otherwise H-terminated Si(001)-(2×1), reaction BH2* + H* → BH* + H2(g) (elimination from an adsorbed fragment; the group's H leaves with the other site's H) at the two atoms of one dimer (Si-BH2 and Si-H), 2.36 nm² slab cell by rev-vdW-DF2//r2SCAN+rVV10 (remark: not checked against measurements) => forward activation energy 2.52 eV
amorphous Si:H at 10 at.% H concentration (cell composition H<sub>12</sub>Si<sub>108</sub>), reaction Si-Si + HF → Si-F + H-Si of one molecule with one Si-Si bond, cleaving one typical 2.36 Å bond, attacked Si 4-fold and leaving Si 4-fold coordinated by Si, angles to the bond at the leaving atom 88°, 102° and 111° by PBE0-D3(BJ) on r2SCAN+rVV10 geometries (remark: barely checked against measurements; a learned potential made the glass; probably about 0.2 eV too low, to judge by coupled cluster on molecules; the highest of 2 saddles) => activation energy E<sub>a</sub> from the lowest-energy pre-reaction state at the bond 1.16 eV
amorphous HfO<sub>2</sub> with 6.7×10¹⁴ OH/cm², reaction SiMe(NMe2)3 → SiMe(NMe2)2* + NMe2* (SiMe(NMe2)3 = tris(dimethylamino)(methyl)silane), lateral cell area: 1.19 nm² by rev-vdW-DF2//r2SCAN+rVV10 (remark: r2SCAN+rVV10 missed its lab check on barriers; one patch of a glass that a learned potential made) => barrier height measured from the adsorbed state 1.57 eV, ΔE‡ relative to the separated reactants 0.53 eV
bare Ru(0001) slab, reaction Si(nPr)(OMe)3 → Si(nPr)(OMe)2* + OMe* (Si(nPr)(OMe)3 = trimethoxy(propyl)silane), lateral cell area: 1.01 nm² by RPBE//r2SCAN+rVV10 (remark: r2SCAN+rVV10 missed its lab check on barriers) => barrier height measured from the adsorbed state 0.59 eV, ΔE‡ relative to the separated reactants 1.20 eV
bare Co(0001), reaction MoCp2H2 → MoH(C5H5)2* + H* (MoCp2H2 = bis(cyclopentadienyl)dihydridomolybdenum), 0.84 nm² cell by optB88-vdW//r2SCAN+rVV10 (remark: r2SCAN+rVV10 missed its lab check on barriers; crowded by its periodic images; the adsorbed molecule has a nearly broken bond) => barrier height measured from the adsorbed state 0.45 eV
OH-covered amorphous SiO<sub>2</sub> (4.1 nm⁻²), etch step (*O)2SiF2 + HCl(g) + H2O(g) → (*O)SiClF2 + *OH + H2O(g) (HCl breaking the Si-O back bond, with H2O as the proton's relay; once the site has reacted with 1 HF), initial bond lengths at one Si site: Si–F 1.57 and 1.58 Å, Si–O 1.59 and 1.61 Å, cell area 1.45 nm² by RPBE//r2SCAN+rVV10 (remark: r2SCAN+rVV10 missed its lab check on barriers; one patch of a glass that a learned potential made; one site of one small amorphous model; the surface is metastable, as it has a lower form) => barrier height measured from the adsorbed state 1.12 eV, saddle-point energy relative to the separated reactants 0.71 eV, energy barrier of the back reaction from the adsorbed products 0.70 eV, overall activation barrier including product desorption (maximum energy increase from any state to a subsequent one) 1.12 eV
(2×1) phase of H-covered Si(001), reaction SnH4(g) + H* → SnH3* + H2(g) (exchange with a surface group; the two bonds swap partners) at a surface Ge atom next to Ge, 2.36 nm² slab cell by r2SCAN+rVV10 (remark: not checked against measurements) => ΔE‡ (from the adsorbed state) 1.78 eV, ΔE<sub>TS</sub> with reactants at infinite separation as reference 1.56 eV, reverse barrier height with respect to the products in their adsorbed state 2.25 eV, effective energy barrier including the desorption step (largest climb from any state to any later state) 1.78 eV
otherwise clean GaAs(111)A-2×2, reaction C2H5* → H* + C2H4(g) (β-hydride elimination; the group's β H atom goes to a surface Ga atom that is two bonds from its site) at two bonded surface atoms (Ga-C2H5 and bare As), 1.66 nm² cell by rev-vdW-DF2//r2SCAN+rVV10 (remark: not checked against measurements) => forward activation energy 1.64 eV, reverse barrier height with respect to the products in their adsorbed state 0.60 eV
fluorinated α-Al2O3(0001), with 15.3 bridging F per nm², etch step *AlF3 + HF(g) → *AlF3-F + H (on 1 O) (HF splitting its H-F bond), periodic slab with a lateral area of 1.37 nm² by r2SCAN+rVV10 (remark: not checked against measurements; a lower path may exist; a surface atom is also pulled from its site) => barrier height ΔE‡ above the adsorbed pre-reaction complex 3.82 eV, saddle-point energy relative to the separated-reactant asymptote 3.66 eV
pristine C54-TiSi<sub>2</sub>(001), reaction EtOH → C2H5O* + H* (by C-H scission, with further changes of bonds; EtOH = ethanol), lateral cell area: 1.57 nm² by optB88-vdW//r2SCAN+rVV10 (remark: r2SCAN+rVV10 missed its lab check on barriers; the slab has a lower form) => barrier height measured from the adsorbed state 1.35 eV, ΔE‡ relative to the separated reactants 0.15 eV
otherwise adsorbate-free Ge(001)-2×1 at −3.0% in-plane strain, reaction H* + H* → H2(g) (recombinative desorption) at neighbouring atoms of two dimers in one row (Ge-H and Ge-H), 2.41 nm² slab cell by RPBE//r2SCAN+rVV10 (remark: r2SCAN+rVV10 missed its lab check on barriers; a state with two lone dangling bonds may have a lower, spin-polarized form) => forward activation energy 0.92 eV, reverse barrier height with respect to the products in their adsorbed state 0.56 eV
clean TiN(100), reaction C6H6 → C6H5* + H* (by C-H scission, on the surface's metal atoms), lateral cell area: 1.16 nm² by rev-vdW-DF2//r2SCAN+rVV10 (remark: r2SCAN+rVV10 missed its lab check on barriers; its electronic state is in doubt) => barrier height measured from the adsorbed state 1.91 eV, ΔE‡ relative to the separated reactants 1.27 eV
β-Si<sub>3</sub>N<sub>4</sub>(0001) (NH<sub>2</sub>: 6.0 nm⁻², NH: 6.0 nm⁻²), etch step (*N)2(*NH)Si(SH) + H2O(g) → (*N)2(*NH)Si(OH) + H2S(g) (H2O replacing SH), periodic slab with a lateral area of 1.50 nm² by r2SCAN+rVV10 (remark: this method missed its lab check on barriers; a higher saddle may lie on the way) => barrier height ΔE‡ above the adsorbed pre-reaction complex 1.78 eV, saddle-point energy relative to the separated-reactant asymptote 1.36 eV, energy barrier for the back reaction from the adsorbed product complex 2.39 eV
amorphous SiCN:H dielectric whose H atomic fraction is 39% (represented by Si<sub>36</sub>N<sub>22</sub>C<sub>28</sub>H<sub>54</sub>), reaction Si-CH3 + NH3 → Si-NH2 + CH4 of one molecule with one Si-CH3 bond, bond with min. E<sub>TS</sub> among those tested by rev-vdW-DF2 on r2SCAN+rVV10 geometries (remark: barely checked against measurements; the glass is a bond-switching model; probably about 0.2 eV too low, to judge by coupled cluster on molecules) => activation energy E<sub>a</sub> from the lowest-energy pre-reaction state at the bond 1.70 eV
bare Mo(110), reaction imidazole → N2C3H3* + H* (by N-H scission), 1.12 nm² cell by r2SCAN+rVV10 (remark: this method missed its lab check on barriers) => barrier height measured from the adsorbed state 0.92 eV, ΔE‡ relative to the separated reactants -1.64 eV
(2×1) phase of H-covered Si(001), reaction C (second layer) + Si (top layer) → C (top layer) + Si (second layer) (direct exchange between the top two layers; the two bonded atoms swap places directly, with no adatom or vacancy to help), 2.36 nm² slab cell by rev-vdW-DF2//r2SCAN+rVV10 (remark: not checked against measurements; a spin crossing wasn't calculated; a structure isn't fully relaxed; its electronic state is in doubt) => forward activation energy 2.78 eV, activation energy of the reverse reaction 3.16 eV
a-MoO<sub>3</sub> with 4.1 OH/nm² (Mo native oxide model), reaction OH* + aniline → NHPh* + H2O, lateral cell area: 1.46 nm² by rev-vdW-DF2//r2SCAN+rVV10 (remark: r2SCAN+rVV10 missed its lab check on barriers; an electron probably moves on adsorption; one patch of a glass that a learned potential made; the adsorbed molecule is an ion) => barrier height measured from the adsorbed state 1.24 eV
H-covered Si0.75Ge0.25(001)-2×1, reaction H* + H* → H2(g) (recombinative desorption) at the two atoms of one dimer (Si-H and Si-H), 2.41 nm² cell by r2SCAN+rVV10 (remark: this method missed its lab check on barriers; one random arrangement of the alloy) => forward activation energy 2.68 eV, reverse barrier height with respect to the products in their adsorbed state 0.53 eV
amorphous WO3 with 4.1 OH per nm² (a model of tungsten's native oxide), reaction O-H* + MoF6 → O-MoF5* + HF, 1.46 nm² cell by optB88-vdW//r2SCAN+rVV10 (remark: r2SCAN+rVV10 missed its lab check on barriers; one patch of a glass that a learned potential made) => barrier height measured from the adsorbed state 0.96 eV, ΔE‡ relative to the separated reactants 0.38 eV
bare Cu(111) slab, reaction SiMe3(NEt2) → C7H18NSi* + H* (by C-H scission; SiMe3(NEt2) = (diethylamino)trimethylsilane), lateral cell area: 0.88 nm² by RPBE//r2SCAN+rVV10 (remark: r2SCAN+rVV10 missed its lab check on barriers) => barrier height measured from the adsorbed state 0.73 eV, ΔE‡ relative to the separated reactants 1.49 eV
model ruthenium native oxide, disordered RuO<sub>2</sub> on Ru(0001), OH density 3.8 per nm², reaction AcOH → OAc* + H* (by O-H scission; AcOH = acetic acid), lateral cell area: 1.57 nm² by rev-vdW-DF2//r2SCAN+rVV10 (remark: r2SCAN+rVV10 missed its lab check on barriers; a lower path may exist; its electronic state is in doubt; one patch of a glass that a learned potential made; the saddle may be that of another motion) => barrier height measured from the adsorbed state 0.51 eV, ΔE‡ relative to the separated reactants -0.72 eV
bare W(110) slab, reaction C2H5O* → C2H5* + O* at a full inhibitor layer of ethanol (bound by EtOH → C2H5O* + ½ H2; 6.7 per nm²), lateral cell area: 1.48 nm² by rev-vdW-DF2//r2SCAN+rVV10 (remark: r2SCAN+rVV10 missed its lab check on layers' densities and losses; a lower path may exist) => barrier height 0.81 eV
clean AlN(000-1) with a 2×2 Al-adatom reconstruction, reaction H2(g) → H* + H* (dissociative adsorption; H goes to the Al adatom and H to the N rest atom) at an adatom and the nearest rest atom (bare Al and bare N), 1.00 nm² slab cell by HSE06-D3(BJ)//r2SCAN+rVV10 (remark: r2SCAN+rVV10 missed its lab check on barriers) => ΔE‡ (from the adsorbed state) 0.38 eV, ΔE<sub>TS</sub> with reactants at infinite separation as reference 0.13 eV, activation energy of the reverse reaction 2.86 eV